First-principles data

crystal, space group, case, method, result
FeIrRhGe, F-43m, -, SevenNet-0 (machine-learned potential), E_f -0.26 eV per atom
Zn2GeTe4, "I-42m, no. 121", uniaxially strained by -1.5% along [100], HSE06 hybrid DFT, volume 31.1 A^3/atom